Calculated properties

With DFT (PBEsol), we obtain for Be1 Cd4 S2 Se3 (space group Imm2, No. 44) (remark: doubtful) a static ε<sub>r</sub> of 10.9.
Calculations on LaAg2Al2 (space group I4/mmm) (+3% uniaxial strain along [110], other dimensions held) with HSE06 hybrid DFT yield a computed bandgap energy of 0.00 eV.
Calculations on Ge1 Ta1 (space group P-6m2, No. 187) with DFT (PBEsol) yield a volume of 16.5 Å3/atom.
With SOGGA, we obtain for Ag1 Cu1 (space group P6/mmm, No. 191) a heat of formation of 0.29 eV/atom.
With PET-MAD-S 1.6 (machine-learned potential), we obtain for As3 In5 Sb2 (space group Imm2, No. 44) a bulk modulus of 50 GPa.
Calculations on As1 Pd1 Rh1 (space group F-43m, No. 216) with vdW-DF3-opt1 yield a bulk modulus of 179 GPa.
With DFT-LDA, we obtain for Cd1 Se3 Te2 Zn4 (space group Imm2, No. 44) a computed smallest valence-to-conduction band gap at the same k-point of 0.714 eV.
Experiment gives CuBr (zincblende, F-43m) at ambient pressure a bulk modulus of 39 GPa. Calculations on γ-CuBr (space group F-43m) (at 1 GPa) with DFT (PBEsol) yield a bulk modulus of 60 GPa.
Calculations on Cd4 Se5 Sn1 (space group I4/mmm, No. 139) (+2% strain along the [110] axis, no transverse cell relaxation) with DFT-LDA yield a density of electronic states g(E) within roughly 0.2 eV on either side of the Fermi level of 0.192 states/eV per atom, an E<sub>strain</sub> of 3.268 meV per atom and a uniaxial stress σ (positive in tension) of 2.265 GPa.
Calculations on Cl2 Na1 (space group I4/mmm, No. 139) with DD-RSH-CAM yield a computed smallest valence-to-conduction band gap at the same k-point of 7.150 eV.
Calculations on Al3 In1 La1 (space group I4mm, No. 107) with DFT-LDA yield a computed bandgap energy of 0.00 eV.
With r2SCAN+SOC, we obtain for As1 Cl4 F1 Fr2 O1 (space group I4mm, No. 107) (-1.6% axial strain in the [001] direction) a volume of 29.5 Å3/atom.